First-principles data

According to r2SCAN+rVV10, potassium aluminate (Ima2, no. 46) has an energy of formation of -2.84 eV per atom. Experiment gives KAlO2 (Pbca) a formation enthalpy of -1141 kJ/mol (298 K).
According to DD-r2SCANH with spin-orbit coupling, GaAsCl (P3̄m1, no. 164) has a computed band gap of 1.44 eV.